Computed values

monoclinic ZrO2 (space group P2_1/c), N_O-Cl_O, charge -1, spin 1/2, on the O site with 4 Zr at a mean 2.21 Å and the O site with 3 Zr at a mean 2.09 Å, about C1 symmetry, nucleus: Zr with 7 O at 2.06 to 2.28 Å, 3.11 Å from the atom with the most spin | PBEsol on HSE06 geometries (remark: hardly checked against measurements for such a metal; the orbital term is left out, and may be large; the isotropic part lacks core polarization) | axial ⁹¹Zr hyperfine coupling b (A∥ = a + 2b): -6.64 MHz